## Sb(0001)/BaO(001) interface
r2SCAN+rVV10 results
remark: this method failed its lab check
Young's contact angle: 74 °

## Au(001) on C(110) (diamond structure)
r2SCAN+rVV10 results
remark: this method failed its lab check
Young's contact angle: 54 °